First-principles data

formula & space group & method & electronic DOS in a window of about ±0.2 eV centered on the Fermi energy [states/eV per atom] \\
\hline
Sc3Pd2Ga4 & P-6 & AM05 & 0.356 \\